Computed values

* rhombohedral AlGa8Ni6 (space group R-3), Ga-site Zn (6-fold site), site fraction 1/16: r2SCAN+rVV10 substitution energy 0.4 eV
* tetragonal CuHf2As4 (space group P-4m2), Cu-site Zn, site fraction 1/4: r2SCAN+rVV10 (remark: doubtful: it includes the strain energy of another functional's geometry) substitution energy 0.3 eV